According to AFQMC on cohesion (with the RPA's size correction), AgGa3As2Se2 (space group #115) has an AFQMC atomization energy per atom of 3.335 eV atom⁻¹ and a proportion of the cohesion energy arising from correlation effects of 47 %.

At the AFQMC on cohesion (with the RPA's size correction) level, rock-salt barium monotelluride shows an AFQMC atomization energy per atom of 4.23 eV atom⁻¹ and a proportion of the cohesion energy arising from correlation effects of 28 %. When BaTe (Fm-3m) is measured, the cohesive energy is 707 kJ/mol (heats of formation).

According to AFQMC on cohesion (with the RPA's size correction), ScB3O6 (space group #5) has an AFQMC atomization energy per atom of 6.75 eV atom⁻¹ and a proportion of the cohesion energy arising from correlation effects of 26 %.

According to AFQMC on cohesion (with the RPA's size correction), PtSe (platinum selenide) (space group #131) has an AFQMC atomization energy per atom of 4.65 eV atom⁻¹ and a proportion of the cohesion energy arising from correlation effects of 58 %.